| crystal | system | theory | remark | result |
|---|---|---|---|---|
| H diffusion along the Σ3 (112)[1-10] symmetric tilt grain boundary in fcc Rh | - | RPBE | the same calculation in r2SCAN missed its lab check | activation energy for diffusion along [11̄0] (including any defect formation energy) 0.06 eV; activation energy for diffusion along [111̄] (including any defect formation energy) 0.57 eV; activation energy in the easiest direction minus the bulk value -0.31 eV; lowest grain-boundary diffusion activation energy relative to bulk, including the segregation energy -0.53 eV |
| Al self-diffusion along the coincidence interface of Al(111) with Ti-terminated TiN(111) | 13:12 surface unit cells, twist angle 16.1°, in-plane strain in TiN of -1.7% and -1.7% | r2SCAN meta-GGA | this method missed its lab check; an idealized interface | activation energy for diffusion along [1̄01] (including any defect formation energy) 1.08 eV; activation energy for diffusion along [12̄1] (including any defect formation energy) 1.08 eV; activation energy in the easiest direction minus the bulk value -0.44 eV |
| Ir self-diffusion along the coincidence interface of Ir(111) with TiN(001) | 16:11 surface unit cells, twist angle 4.3°, in-plane strain in TiN of 3.6% and 0.3% | RPBE | the same calculation in r2SCAN missed its lab check; an idealized interface | activation energy for diffusion along [1̄01] (including any defect formation energy) 2.55 eV; activation energy for diffusion along [12̄1] (including any defect formation energy) 2.55 eV; activation energy in the easiest direction minus the bulk value -1.52 eV |
| Cu self-diffusion along the Σ17 (410)[001] symmetric tilt grain boundary in fcc Cu | - | RPBE | the same calculation in r2SCAN missed its lab check | activation energy for diffusion along [001] (including any defect formation energy) 0.37 eV; activation energy for diffusion along [14̄0] (including any defect formation energy) 0.93 eV |
| Cu self-diffusion along the coincidence interface of Cu(111) with Al-terminated α-Al2O3(0001) | 13:4 surface unit cells, twist angle 13.9°, in-plane strain in Al₂O₃ of -4.2% and -4.2% | GGA-PBEsol | the same calculation in r2SCAN missed its lab check; an idealized interface; metastable, as the host can rebuild around the defect; the cell's two interfaces act on each other across the thin layer | activation energy for diffusion along [1̄01] (including any defect formation energy) 1.26 eV; activation energy for diffusion along [12̄1] (including any defect formation energy) 1.26 eV; activation energy in the easiest direction minus the bulk value -0.81 eV |
| Ru self-diffusion in bulk hcp Ru | - | RPBE | the same calculation in r2SCAN missed its lab check | Arrhenius activation energy for diffusion, including any point-defect formation term 4.91 eV |
| Cu self-diffusion along the coincidence interface of Cu(111) with two sheets of 2H-MoS2 | matched at 19:12 surface cells, rotated by 6.6°, MoS2 strained by -0.2% and -0.2% | r2SCAN+rVV10 | the same calculation in r2SCAN missed its lab check; an idealized interface | activation energy for diffusion along [1̄01] (including any defect formation energy) 1.19 eV; activation energy for diffusion along [12̄1] (including any defect formation energy) 1.19 eV; activation energy in the easiest direction minus the bulk value -0.90 eV |
| F diffusion along the Σ3(111)[11̄0] symmetric tilt GB in bcc W | - | RPBE | the same calculation in r2SCAN missed its lab check | activation energy for diffusion along [11̄0] (including any defect formation energy) 0.46 eV; activation energy for diffusion along [112̄] (including any defect formation energy) 0.46 eV; activation energy in the easiest direction minus the bulk value -0.68 eV; lowest grain-boundary diffusion activation energy relative to bulk, including the segregation energy -3.27 eV |
| interfacial diffusion of Cl along the N-terminated Cu(111)–TiN(111) coincidence boundary | 4:3 surface unit cells, twist angle 30°, in-plane strain in TiN of -2.4% and -2.4% | RPBE | the same calculation in r2SCAN missed its lab check; an idealized interface | activation energy for diffusion along [1̄01] (including any defect formation energy) 0.69 eV; activation energy for diffusion along [12̄1] (including any defect formation energy) 0.69 eV; activation energy in the easiest direction minus the bulk value -0.56 eV; lowest grain-boundary diffusion activation energy relative to bulk, including the segregation energy -1.38 eV |
| host-atom diffusion along the Σ9 (221)[11̄0] symmetric tilt CSL boundary in Al (fcc) | - | RPBE | the same calculation in r2SCAN missed its lab check | activation energy for diffusion along [11̄0] (including any defect formation energy) 0.70 eV; activation energy for diffusion along [114̄] (including any defect formation energy) 0.70 eV; activation energy in the easiest direction minus the bulk value -0.55 eV |
| Ti diffusion in bulk bcc Mo | - | RPBE | the same calculation in r2SCAN missed its lab check | Arrhenius activation energy for diffusion, including any point-defect formation term 4.09 eV |
| Ge solute diffusion along the fcc-Au Σ7 (321)/[1̄11] symmetric tilt GB | - | RPBE | the same calculation in r2SCAN missed its lab check | activation energy for diffusion along [1̄11] (including any defect formation energy) 0.58 eV; activation energy for diffusion along [14̄5] (including any defect formation energy) 0.58 eV |
| host-atom diffusion along the Σ9 (221)[11̄0] symmetric tilt CSL boundary in Ag (fcc) | - | r2SCAN meta-GGA | this method missed its lab check | activation energy for diffusion along [11̄0] (including any defect formation energy) 0.71 eV; activation energy for diffusion along [114̄] (including any defect formation energy) 0.71 eV |
| Ir self-diffusion along the coherent interface of Ir(111) with Ru(0001) | heterointerface cell of 1:1 surface cells at 0°, Ru lattice strained to fit by 0.5% and 0.5% | GGA-PBEsol | the same calculation in r2SCAN missed its lab check; an idealized interface | activation energy for diffusion along [1̄01] (including any defect formation energy) 4.66 eV; activation energy for diffusion along [12̄1] (including any defect formation energy) 4.66 eV |
| C diffusion along the Σ5 (310)[001] symmetric tilt grain boundary in bcc Nb | - | GGA-PBEsol | the same calculation in r2SCAN missed its lab check | activation energy for diffusion along [001] (including any defect formation energy) 1.60 eV; activation energy for diffusion along [13̄0] (including any defect formation energy) 1.60 eV; activation energy in the easiest direction minus the bulk value 0.16 eV; lowest grain-boundary diffusion activation energy relative to bulk, including the segregation energy -1.17 eV |
| Cu self-diffusion along the coincidence interface of Cu(111) with Al-terminated wurtzite AlN(0001) | 13:9 surface unit cells, twist angle 13.9°, in-plane strain in AlN of -2.2% and -2.2% | r2SCAN meta-GGA | this method missed its lab check; an idealized interface | activation energy for diffusion along [1̄01] (including any defect formation energy) 1.82 eV; activation energy for diffusion along [12̄1] (including any defect formation energy) 1.82 eV; activation energy in the easiest direction minus the bulk value -0.14 eV |
| Ru self-diffusion along the coincidence interface of Ru(0001) with Si-terminated 3C-SiC(111) | 4:3 surface unit cells, twist angle 30°, in-plane strain in SiC of 1.4% and 1.4% | RPBE | the same calculation in r2SCAN missed its lab check; an idealized interface | activation energy for diffusion along [21̄1̄0] (including any defect formation energy) 3.38 eV; activation energy for diffusion along [011̄0] (including any defect formation energy) 3.38 eV; activation energy in the easiest direction minus the bulk value -1.52 eV |
| O diffusion along the coincidence interface of Rh(111) with Ta-terminated WC-type TaN(0001) | 16:13 surface unit cells, twist angle 13.9°, in-plane strain in TaN of 1.5% and 1.5% | GGA-PBEsol | the same calculation in r2SCAN missed its lab check; an idealized interface | activation energy for diffusion along [1̄01] (including any defect formation energy) 2.32 eV; activation energy for diffusion along [12̄1] (including any defect formation energy) 2.32 eV; activation energy in the easiest direction minus the bulk value 0.83 eV; lowest grain-boundary diffusion activation energy relative to bulk, including the segregation energy -2.81 eV |